At the harmonic transition-state theory on RPBE//rev-vdW-DF2 level, Cl loss from SiH₃Cl* to give SiH₃* and Cl* on the Si-terminated (112) facet of tetragonal-phase MoSi₂ already carrying 16.9 F adatoms per nm² (1.24 nm² of surface per periodic cell) (remark: the surface itself rearranges; the layer has a lower arrangement that the search missed; may include a further rebuilding of the surface; the reactant is unbound in this method, so this means little) shows a log10 of the forward rate constant in s⁻¹ (200 °C) of -28.9, a log10 of the forward rate constant in s⁻¹ (300 °C) of -21.9 and a log10 of the forward rate constant in s⁻¹ (400 °C) of -17.0. According to PBEsol on rescaled r2SCAN geometries, the Si_Ru-C_i pair in ruthenium metal [P6₃/mmc, no. 194] (cell with 96 lattice sites, defect–defect distance 4.50 Å, 1 bridging host atom, C 6-fold coordinated to Ru) (remark: not checked against measurements; the interaction reaches far, so further shells and periodic images may matter) has a binding energy (positive if they attract) of 0.120 eV. At the r2SCAN level, an ordered alloy with ruthenium at a site fraction x = 1/16 on the molybdenum sublattice of molybdenum [Im3̄m, no. 229] (neutral Mo₁₅Ru supercell, space group Pm-3m, uniaxial tension along [100], transverse stresses relaxed) shows a transverse strain (along [010], at 12.5% tensile strain) of -3.5 %, a transverse strain (along [010], at 13.8% tensile strain) of -4.0 % and a transverse strain (along [010], at 15% tensile strain) of -4.5 %. According to PBEsol (partly with r2SCAN force constants) + T-matrix and Boltzmann transport, Gd on Ga's site in ZnInGaO4 [R3m] (ordered model, neutral, 1e20 defects/cm³, averaged over directions) (remark: the same calculation in r2SCAN missed its lab check; the real, disordered material conducts heat much less well) has a lattice thermal conductivity at 200 K of 29.3 W/(m K), a lattice thermal conductivity at 400 K of 13.4 W/(m K) and a lattice thermal conductivity at 600 K of 8.87 W/(m K). According to PBEsol ΔSCF on r2SCAN+rVV10 geometries, a surface O atom (bonded to 2 Ga, and to B of the adsorbate; 0.2 Å above the adsorbate-free surface's top heavy atom) beside reacted BCl3 (split into BCl2 (on Ga and O) and Cl (on Ga)) on clean β-Ga₂O₃(010) surface (surface coverage 0.73 nm⁻²) (remark: its lab check passed, but had no case like this; the surface is metastable, as it has a lower form; other products may be lower) has a core-level O 1s binding energy (from the vacuum level of the adsorbate-free surface, calibrated to one measured line) of 538.28 eV and a core-level O 1s binding-energy shift (relative to the substrate's own line) of 1.86 eV. At the HSE06 level, an O interstitial near where Al₂O₃ meets the (0001) face of GaN (2.2 Å into the GaN from interface 1, the Ga face, (0001), of GaN against Al2O3, bonded to 4 Ga at charge +2, bonded to 3 Ga at charge -2) (remark: one site in one model) shows a net spin moment (charge state -1) of 1 μB, a length of the O atom's shortest bond, to Ga (charge state -1) of 1.796 Å, an intrinsic atomic orbital (IAO) charge of the O atom (charge state -1) of -0.76 e and a largest Hirshfeld spin of one atom, on N (charge state -1) of 0.68 μB. According to ωB97M-V/SMD//B3LYP-D4, the aqueous cleavage of the Si-N bond of Si(OH)3-N(CH3)SiH3 (a cluster model of SiCN) by HF2⁻ (3 further explicit waters, etchant at 1 mol/L, associative path) (remark: this method missed its lab check) has an electronic energy of the reactant complex relative to the separated reactants of -58.5 kJ/mol, an electronic energy of the first transition state relative to the separated reactants (Si-F forms) of -28.0 kJ/mol, an electronic energy of the intermediate relative to the separated reactants (adduct) of -95.0 kJ/mol, an electronic energy of the second transition state relative to the separated reactants (Si-N breaks) of -79.7 kJ/mol and an electronic energy of the product complex relative to the separated reactants of -111.2 kJ/mol. At the r2SCAN with semicore states level, an In atom (bonded to 5 O at 2.06 to 2.20 Å) (the higher in coupling of 2 such) in amorphous In-Ga-Zn oxide (In:Ga:Zn = 3:2:1) (defect-free, quenched sample 8) (remark: such values missed their lab check, which had only other elements; a learned potential made the glass) shows a quadrupole coupling C_Q of ¹¹⁵In of 316 MHz. At the HSE06 on r2SCAN geometries level, an O atom (neighbours Ga at 1.86 Å (which has 4 O), Ga at 1.98 Å (5 O), Zn at 2.02 Å (3 O); 2.98 Å from the defect) at an O vacancy holding one H (charge 0; as H on metal; the missing O was bonded to 1 Ga and 3 Zn; nearest metals Ga at 2.0 Å, Zn at 2.0 Å, Zn at 2.3 Å, Zn at 2.4 Å and Ga at 3.6 Å) in amorphous Ga-Zn-O with Ga:Zn = 1:2 (remark: a learned potential made the glass; this form is never the stable one in HSE06) shows a net s spin on the atom (in its PAW sphere) of 0.006 electrons and a net p spin on the atom (in its PAW sphere) of 0.048 electrons. At the RPBE//rev-vdW-DF2 level, the reaction 1/2 [CoCl2]2(g) + 5/4 Si2H6(g) → CoSi2(s) + 1/2 SiCl4(g) + 15/4 H2(g) (remark: this method missed its lab check, putting depositions too far uphill) shows an electronic reaction energy of -3.18 eV, a reaction free energy with each gas at 1 bar (200 °C) of -4.19 eV, a reaction free energy with each gas at 1 bar (300 °C) of -4.37 eV and a reaction free energy with each gas at 1 bar (400 °C) of -4.56 eV. According to DD-PBE0 on HSE06 geometries, a Pt substitutional on Si (PtSi) in 4H-silicon carbide [P6₃mc, no. 186] (4H polytype, charge +1, spin 1/2, on the hexagonal site of Si, about Cs symmetry, nucleus: C with 3 Si at 1.86 to 1.87 Å and 1 Pt at 2.07 Å, 2.07 Å from the atom with the most spin) has an isotropic ¹³C hyperfine coupling a of 38.7 MHz, an axial ¹³C hyperfine coupling b (A∥ = a + 2b) of 22.4 MHz and a net spin on the atom (in its Voronoi cell) of 0.236 electrons. At the r2SCAN-D4//ωB97X-D3(BJ) level, the RhCl₃···GeH₃ pre-reaction complex for gas-phase abstraction leading to RhCl₂ + GeH₃Cl (in the doublet electronic state) (remark: not checked against measurements; a ground state's spin is unsure) shows an enthalpy at 298 K relative to the separated reactants of -257.3 kJ/mol. At the r2SCAN level, a Ga atom (neighbours O at 1.83, 1.83, 1.86 and 1.88 Å; nearest metal In at 3.18 Å; 7.27 Å from the defect) at an O vacancy (charge +1; the missing O was bonded to 2 Ga and 1 Zn; nearest metals Ga at 1.9 Å, Zn at 2.3 Å, Ga at 2.4 Å, Zn at 3.1 Å and Ga at 3.5 Å) in In-Ga-Zn oxide (amorphous, 1:1:2 metal atomic ratio) (remark: a learned potential made the glass; this form is never the stable one in HSE06) shows a net s spin on the atom (in its PAW sphere) of 0.006 electrons, a net p spin on the atom (in its PAW sphere) of 0.008 electrons and a net d spin on the atom (in its PAW sphere) of 0.001 electrons. According to LAK with a full core hole on r2SCAN geometries, an O atom (neighbours Ga at 1.85 Å (which has 4 O), Zn at 2.00 Å (3 O), In at 2.05 Å (5 O), Zn at 2.42 Å (6 O); 2.78 Å from the defect) at an O vacancy (charge 0; the missing O was bonded to 1 In and 2 Zn; nearest metals Zn at 1.7 Å, Zn at 1.8 Å, In at 1.8 Å, In at 3.2 Å and Ga at 3.5 Å) in In-Ga-Zn oxide (amorphous, 3:1:2 metal atomic ratio) (remark: such values missed their lab check; a learned potential made the glass) has a shift of the onset of the O K-edge absorption (relative to the same atom without the defect) of -0.14 eV and a shift of the centroid of the O K-edge absorption (relative to the same atom without the defect) of -0.13 eV. According to r2SCAN, a freestanding (111) thin film (t = 1.82 nm) of niobium metal [Im3̄m, no. 229] (decomposed using atomic-sphere projections, conduction along [101̄] at 300 K, film of 19 atomic planes) (remark: magnetic here, unlike the bulk, perhaps spuriously; functionals differ widely on its moments) has a share of the ballistic conductance (layer 1 from the top) of 4.8 %, a share of the ballistic conductance (layer 2 from the top) of 4.7 %, a share of the ballistic conductance (layer 3 from the top) of 3.5 %, a share of the ballistic conductance (layer 4 from the top) of 4.6 %, a share of the ballistic conductance (layer 5 from the top) of 4.6 % and a share of the ballistic conductance (layer 6 from the top) of 5.3 %. According to r2SCAN+rVV10, H2O2 adsorbed on α-cristobalite SiO2(101) with 4.9 F per nm² (coverage 0.61 per nm², intact) has a net Bader charge on the adsorbate of 0.01 e and a vacuum level shift on adsorption of -0.35 eV.